## (111) L12 Rh<sub>3</sub>Sc surface, 4.5 Å film
DFT-r2SCAN results
work function: 4.5 eV